DFT results

Na3Ho2ScTe6 in #12 | r²SCAN+rVV10 | closest Sc–Te contact distance: 2.96 angstrom | closest Ho–Te contact distance: 3.05 angstrom | closest Na–Te contact distance: 3.17 angstrom
SrBe2F6 in #15 | r2SCAN meta-GGA | DOS effective mass m_d* of the conduction band: 0.58 m_e | N_C (300 K): 1.1e+19 cm^-3 | spacing of the two lowest CBs: 1.60 eV | effective mass of a hole (m*_h): 6.0 m_e | DOS effective mass m*_DOS (holes): 10 m_e | N_v at room temperature: 8.4e+20 cm^-3
ScPdZn2 in #63 | r2SCAN meta-GGA | R(450 nm): 55 % | R(550 nm): 59 % | R(633 nm): 57 % | R(650 nm): 59 %
Ba8Se3S4 in #12 | r²SCAN+rVV10 | second-order elastic constant C46: 0.1 GPa
AgC2N5 in #14 | r²SCAN shifted to the HSE06 gap | direct absorption onset at α = 1 μm⁻¹: 4.41 eV | calculated E_onset − E_g: 0.03 eV | direct absorption onset at α = 10 μm⁻¹: 4.56 eV | linear absorption coefficient (direct transitions, 589 nm): 0.00 per μm | ideal solar cell efficiency η (thickness L = 0.5 μm, direct absorption): 0.0 %
PdIn4Ga in I41/amd | r2SCAN meta-GGA | closest Pd–In contact distance: 2.79 angstrom | closest In–Ga contact distance: 2.86 angstrom
TaRhPt2 in #139 | r2SCAN meta-GGA | real part of the dielectric function at 633 nm: 13 | imaginary dielectric function ε_2(633 nm): 19
CsLaHgS3 in Cmcm | r²SCAN+rVV10 | CBM effective mass: 0.39 m_e
CrMnRhGe in #216 | r2SCAN meta-GGA | avg. Bader charge (Cr): 0.59 e | avg. Bader charge (Mn): 0.59 e | avg. Bader charge (Rh): -0.91 e | avg. Bader charge (Ge): -0.27 e
GaRhF6 in R-3 | r2SCAN meta-GGA | V_zz(Ga): -0.56 ×10²¹ V/m² | (V_xx − V_yy)/V_zz at the Ga site: 0.00 | abs(C_Q) for Ga: 2.31 MHz | max. NQR freq. (Ga): 1.16 MHz | V_zz(Rh): -0.017 ×10²¹ V/m² | (V_xx − V_yy)/V_zz at the Rh site: 0.00
Cu2MnHfS4 in #121 | r²SCAN + spin-orbit coupling | magnetocrystalline anisotropy constant: 0.17 MJ/m³ | anisotropy energy E_ani: 0.17 meV per magnetic atom
La2AgAl4Ge3 in #115 | r2SCAN meta-GGA | mean atomic volume: 21 Å³ per atom